Calculated properties

ωB97M-V/SMD//B3LYP-D4 with no outer waters gives aqueous [Co(C2H8N2)2(H2O)2]³⁺ (octahedral, singlet, ligand bound by 4 amine N; ligand, in any protonation state: ethylenediamine) an orbital energy of the HOMO of -11.676 eV, an ε_LUMO (orbital may be diffuse) of -0.342 eV, a ΔE_solv (continuum model) of -1789.0 kJ/mol and an electric dipole moment with respect to the center of mass of 3.91 D. GGA-PBEsol predicts that Sn_6 on H-terminated Si(100)-(2×1), one H per dimer atom (best structure from the search, no reaction with the substrate) (remark: the same calculation in r2SCAN+rVV10 missed its lab check; rests on an intact structure that is metastable against reacting with the surface) has an E_3 + E_3 − EN (adsorbed clusters, N the total number of atoms) of 3.53 eV. TASK predicts that a near-interface Si vacancy, SiO2 on relaxed (001) Si0.25Ge0.75 (distance into Si0.25Ge0.75 from interface 1: 8.0 Å, first coordination shell of 3 Ge and 1 Si) (remark: one site in one model; includes a wider rearrangement of the stack; the carrier is trapped on other atoms nearby; not converged with the cell's size; the same calculation in HSE06 missed its lab check) has a U_eff (q = 0) of 0.26 eV. transition-state theory on rev-vdW-DF2//r2SCAN+rVV10 gives the reaction Ga(CH3)3(g) → Ga(CH3)2* + CH3* (dissociative adsorption; Ga(CH3)2 goes to the Sb atom and CH3 to the Ga atom) at two bonded surface atoms (bare Ga and bare Sb) on clean GaSb(110) (1.58 nm² cell) (remark: r2SCAN+rVV10 missed its lab check on barriers) a common logarithm of the barrier-crossing frequency per free site, in s⁻¹, from the gas at 1 Torr and 400 °C of 1.6, a common logarithm of the barrier-crossing frequency per free site, in s⁻¹, from the gas at 1 Torr and 550 °C of 1.2, a common logarithm of the barrier-crossing frequency per free site, in s⁻¹, from the gas at 1 Torr and 700 °C of 1.0, a log10 of the rate constant in s⁻¹ from the adsorbed state at 400 °C of 9.7, a log10 of the rate constant in s⁻¹ from the adsorbed state at 550 °C of 10.1 and a log10 of the rate constant in s⁻¹ from the adsorbed state at 700 °C of 10.4. PBEsol on HSE06 geometries predicts that a complex of a N substitutional on O and a N substitutional on O in ZnGaInO4 [P2/m, monoclinic] (Ga and Zn ordered in rows, charge +2, spin 1, on the O site with 2 Ga and 2 Zn at a mean 1.99 Å and the O site with 3 In and 1 Zn at a mean 2.12 Å, about C1 symmetry, nucleus: O with 2 Ga at 1.90 to 1.96 Å and 2 Zn at 2.02 to 2.10 Å, 3.64 Å from the atom with the most spin) (remark: the ground state is unsure) has an a_iso(¹⁷O) of -8.11 MHz, an axial component of the ¹⁷O hyperfine tensor, (A∥ − A_iso)/2 of -1.64 MHz, a ¹⁷O NQCC of 3.31 MHz and a net spin within the atom's Voronoi cell of 0.019 electrons. r²SCAN predicts that Ta at an interstitial site in beta-Si3N4 (M_tot = 2 μ_B at q = +3, M_tot = 3 μ_B at q = +2) (remark: such values missed their lab check) has a relaxation energy in charge state +3, from the equilibrium geometry of charge state +2 of 0.44 eV, a SHR in charge state +3, from the geometry of charge state +2 of 4.9, an effective phonon energy ħΩ in charge state +3, along the +3/+2 configuration coordinate of 71 meV, a relaxation energy in charge state +2, from the equilibrium geometry of charge state +3 of 0.45 eV, a SHR in charge state +2, from the geometry of charge state +3 of 4.9 and an effective phonon energy ħΩ in charge state +2, along the +3/+2 configuration coordinate of 71 meV. DD-PBE0 on HSE06 geometries predicts that a W substitutional on Si in β-SiC (3C polytype, charge 0, spin 1, about Td symmetry, nucleus: Si with 4 C at 1.88 to 1.89 Å, 6.18 Å from the atom with the most spin, mean of 12 alike) has a net spin within the atom's Voronoi cell of 0.002 electrons. G₀W₀@r2SCAN + r2SCAN+rVV10 relaxation energies gives a Ti substitutional on Al in AlGaSb2 [P-4m2, tetragonal] (ordered phase of the alloy) (remark: spin-orbit coupling matters here, and is left out; less sure for a partly filled d or f shell; not converged with the cell's size; not checked against measurements) a (1+/0) charge transition level above the VBM of 0.53 eV. ωB97X-D3(BJ) predicts that the first-order saddle point along the gas-phase silylation pathway from Ti(CH3)Cl3 + SiHCl3 to Ti(SiCl3)(CH3)Cl2 + HCl (singlet-state reaction) has a breaking titanium–chlorine bond distance of 2.46 Å, a Ti-Cl Mayer bond order (breaking bond) of 0.63, a breaking hydrogen–silicon bond distance of 1.96 Å, a H-Si Mayer bond order (breaking bond) of 0.16, a length of the developing titanium–silicon bond of 2.67 Å and a Mayer bond order of the developing titanium–silicon bond of 0.70. HSE06 (partly with r2SCAN force constants) + T-matrix and Boltzmann transport predicts that Ti at an interstitial site in GaAs (charge state +1, 3 unpaired electrons, free-carrier scattering neglected, defect concentration 1 × 10²⁰ cm⁻³) (remark: the same calculation in r2SCAN missed its lab check on dopants that give free carriers; the defect's scattering is probably a little low; leaves out scattering by the defect's spin or reorientation) has a mode-averaged phonon-defect scattering rate at 0.5 THz with only the interatomic force constants (IFCs) perturbed of 0.012 ns⁻¹, a mode-averaged phonon-defect scattering rate at 1 THz with only the interatomic force constants (IFCs) perturbed of 0.23 ns⁻¹, a mode-averaged phonon-defect scattering rate at 1.5 THz with only the interatomic force constants (IFCs) perturbed of 2.1 ns⁻¹, a mode-averaged phonon-defect scattering rate at 2 THz with only the interatomic force constants (IFCs) perturbed of 34 ns⁻¹, a mode-averaged phonon-defect scattering rate at 3 THz with only the interatomic force constants (IFCs) perturbed of 85 ns⁻¹ and a mode-averaged phonon-defect scattering rate at 4 THz with only the interatomic force constants (IFCs) perturbed of 26 ns⁻¹. TASK on r2SCAN geometries predicts that AlAs (F-43m) with 6.25% of the As atoms replaced by O (1.4×10²¹ cm⁻³) (neutral dopants in a periodic supercell, lattice constants fixed at the undoped r2SCAN values, 3m site symmetry, without SOC) (remark: not checked against measurements) has a total magnetic moment per dopant of 1 μ_B, an atom-resolved magnetic moment M(O) of 0.05 μ_B and a magnetic moment on the neighbours of O of 0.22 μ_B. rev-vdW-DF2 gives Cu(cyclo[CCH2CH2CHCHCH2CH2CH]) adsorbed on Al/Cu-terminated θ-CuAl2(101) (remark: this method missed its lab check) a reaction energy of formation from solid copper, gaseous CH4 and gaseous H2 of 7.79 eV. r²SCAN gives W at an interstitial site in corundum (Al2O3) (M_tot = 1 μ_B at q = -1, M_tot = 0 μ_B at q = -2) (remark: one charge is never the lowest (negative U); such values missed their lab check) a PL band width W(0 K) for hole capture by the -2 state of 0.67 eV. rev-vdW-DF2 gives the H adatom on C-precovered, Al-terminated Al3Ti(110) (11.4 C/nm²) (slab cell with a surface area of 1.4 nm²) (remark: the surface itself rearranges; may include a further rebuilding of the surface) a ΔΦ (after minus before adsorption) of -0.05 eV and an ω_max of the adsorbate (harmonic) of 1254 cm-1. r²SCAN gives an O atom (bonded to 2 Ga and 1 Zn; 2.55 Å from the defect) at an O vacancy (charge 0; the missing O was bonded to 2 Ga and 1 Zn; nearest metals Ga at 1.2 Å, Ga at 1.6 Å, Zn at 2.5 Å, Ga at 3.1 Å and Ga at 3.3 Å) in amorphous Ga-Zn mixed oxide with a molar Ga-to-Zn ratio of 5:1 (remark: such values missed their lab check; a learned potential made the glass) an oxygen-17 quadrupolar coupling C_Q of 4.94 MHz and an asymmetry ηQ of the quadrupole coupling tensor of 0.35. r²SCAN gives P diffusion along the coherent interface of Rh(111) with Ru(0001) (1:1 coincidence cell, rotation angle 0°, Ru strained by -0.6% and -0.6%) (remark: this method missed its lab check; an idealized interface) a migration energy of the P–vacancy pair on Rh sites along [-101] of 0.62 eV, a migration energy of the P–vacancy pair on Rh sites along [1-21] of 0.62 eV, an Em(P_i) along [-101], interstitial or interstitialcy of 1.99 eV and an Em(P_i) along [1-21], interstitial or interstitialcy of 1.99 eV. rev-vdW-DF2 gives an ordered monolayer of the thiol C7H8S (R-SH → RS* + H*, R = benzyl, H* on a surface anion) on bare (-111)-oriented monoclinic ZrO2 surface (packing density 2.25 molecules/nm², 1 per supercell) an average number of molecule–surface bonds of 2 per molecule and an average S(molecule)–Zr(surface) bond distance of 2.75 Å. G0W0@ωB97X-D3(BJ)//ωB97X-D3(BJ) predicts that gaseous AlH(SH) (name: hydrido(sulfanyl)aluminium) (remark: not checked against measurements) has an IE of occupied level 7, numbered from the top with degenerate levels merged of 14.6 eV, an IE of occupied level 8, numbered from the top with degenerate levels merged of 14.9 eV and an IE of occupied level 9, numbered from the top with degenerate levels merged of 22.3 eV. r²SCAN gives Ta on the Ti site at the (113) twin boundary in C54 TiSi2 (substituting on the most open Ti site, one solute atom per 0.72 nm², with a the shortest axis and c the longest) (remark: not checked against measurements) a segregation energy relative to a substitutional site in bulk TiSi2 (negative = favorable segregation) of 0.25 eV. LAK on r2SCAN geometries gives an O atom (neighbours Ga at 1.91 Å (which has 5 O), Ga at 2.02 Å (4 O), In at 2.12 Å (6 O), In at 2.43 Å (7 O); 2.51 Å from the defect) at an O vacancy with one H 2.1 Å away (charge -1; as H on metal; the missing O was bonded to 2 Ga and 1 Zn; the metals nearest to the vacant site are Ga at 1.6 Å, Zn at 1.9 Å, Ga at 1.9 Å, Ga at 2.7 Å and Zn at 3.4 Å) in a-InGaZnO (In:Ga:Zn = 2:1:1) (remark: such values missed their lab check; a learned potential made the glass; it may ionize in a larger cell; metals trap two of the electrons, and in HSE06 such forms are almost never as stable as charge +1) an oxygen-17 quadrupolar coupling C_Q of 2.95 MHz and an asymmetry ηQ of the quadrupole coupling tensor of 0.65. rev-vdW-DF2 gives the reaction MoF6* → MoF5* + F* on Si-terminated tetragonal MoSi2(112) precovered with 4.8 I per nm² (1.24 nm² cell) (remark: this method missed its lab check on clean surfaces' barriers; the surface itself rearranges; the layer rearranges into a higher form than its reference, and a lower one may exist; any barrier to entering the layer is left out) a saddle-point energy with respect to the gaseous reactant of -0.78 eV. GGA-PBEsol predicts that P21/c-phase ZrO2 with 6.25% of the cation sites taken by La and 3.12% of the anion sites taken by Cl (no applied stress, one SQS realization with cell contents Zr30La2O62Cl2) (remark: not checked against measurements) has a pseudocubic lattice parameter, shortest axis of 5.168 Å, a median of the three pseudocubic lattice parameters of 5.290 Å and a maximum pseudocubic lattice parameter of 5.302 Å. r2SCAN on r2SCAN+rVV10 geometries predicts that one Ne atom in amorphous GeSe2 (at one cell's lowest site, centred 3.45 Å from the nearest atom of the undisturbed glass, closest contact Ne to Se 3.50 Å) (remark: not checked against measurements; a learned potential made the glass) has a solution energy (relative to the free gas, negative if bound) of -0.04 eV. r²SCAN predicts that Re diffusion along the [1-210] symmetric tilt boundary with a (10-12) boundary plane in hcp Ru (remark: this method missed its lab check) has a migration energy of the Re–vacancy pair on Ru sites along [1-210] of 2.28 eV and a migration energy of the Re–vacancy pair on Ru sites along [10-1-1] of 2.71 eV. CCSD(T)//ωB97X-D3(BJ) gives the gas-phase dissociative ionization e⁻ + InMe2(SiCl3) → InMe(SiCl3)⁺ + CH3 + 2 e⁻ (remark: not checked against measurements) a thermochemical threshold at 0 K of 9.02 eV. HISS + one-dimensional multiphonon theory with HSE06 coupling gives W on Hf's site next to a vacancy of Hf in monoclinic HfO2 [P21/c] (net spin 0 μB at charge -2 and 1 μB at charge -3) (remark: such values missed their lab check badly, and real capture can be far faster) an electron capture cross-section σn at 300 K via direct multiphonon emission, defect charge q = -2 before capture of 7.7e-23 cm². r²SCAN predicts that a complex of a Zr substitutional on La and H at an interstitial site in hexagonal La2O3 (q = +2, 4-fold coordinated O site, host O–La bond lengths 2.37–2.45 Å) has a 2-atom average of the La net atomic charge (Bader) at 3.2 Å from the defect center of 2.10 e, a q_Bader(O) for one atom 3.3 Å from the defect center (lower of 2 distinct values at this distance) of -1.41 e, a partial charge q from Bader analysis of one O atom 3.3 Å away from the defect center, the higher in signed value of 2 types there of -1.35 e, a q_Bader(La) for one atom 3.5 Å from the defect center of 2.09 e, a q_Bader(O) for one atom 3.5 Å from the defect center of -1.37 e and a q_Bader(La) for one atom 3.8 Å from the defect center of 2.11 e. PBEsol on r2SCAN geometries gives K diffusing by the vacancy mechanism in NbSi2 [P6_222, hexagonal] (Si-site substitutional–vacancy pair, vacancy also on the Si site) (remark: the same calculation in r2SCAN missed its lab check) a diffusion activation energy at constant vacancy concentration of 0.30 eV. GGA-PBEsol predicts that VAl3 [I4/mmm] (D022 structure, in tension along [100], other stresses relaxed) has a true stress σ at a tensile strain of 1% of 1.91 GPa, a true stress σ at a tensile strain of 2.5% of 4.73 GPa, a true stress σ at a tensile strain of 5% of 9.23 GPa, a true stress σ at a tensile strain of 7.5% of 13.3 GPa, a true stress σ at a tensile strain of 10% of 16.5 GPa and a true stress σ at a tensile strain of 12.5% of 18.3 GPa. transition-state theory with Eckart tunneling on r2SCAN-D4//ωB97X-D3(BJ) predicts that the abstraction reaction Nb(CH3)3Cl2 + CH3 → Nb(CH3)3Cl + CH3Cl in the gas phase (remark: not checked against measurements) has a log₁₀ of the rate coefficient in cm³ molecule⁻¹ s⁻¹ at 100 °C in the high-pressure limit of -19.4, a log₁₀ of the rate coefficient in cm³ molecule⁻¹ s⁻¹ at 200 °C in the high-pressure limit of -17.9, a log₁₀ of the rate coefficient in cm³ molecule⁻¹ s⁻¹ at 300 °C in the high-pressure limit of -16.9 and a log₁₀ of the rate coefficient in cm³ molecule⁻¹ s⁻¹ at 400 °C in the high-pressure limit of -16.2. r2SCAN+rVV10 gives an MFM capacitor at 0 V (ferroelectric: Pca21 Hf0.5Zr0.5O2 (111), both electrodes: Rh (111)) (6 cation planes thick, ordered alloy, fcc Rh strained to fit the film, abrupt single-domain model, polarization counted from cubic fluorite, with 1/2 F added for each outermost cation at its top interface, polarized away from the top interface, at the interface that the polarization points away from) (remark: not checked against measurements) a surface density of contacts between the film's Zr and the electrode's Rh of 6.6 per nm², a d_min(Zr_film–Rh_electrode) of 3.62 Å and an average length of interfacial contacts between Zr atoms of the film and Rh atoms of the electrode of 3.66 Å. r2SCAN+rVV10 gives an individual gold atom adsorbed on the (100) surface of copper under an equibiaxial compressive strain of 3% a ΔE for adatom–surface atom exchange of 0.337 eV.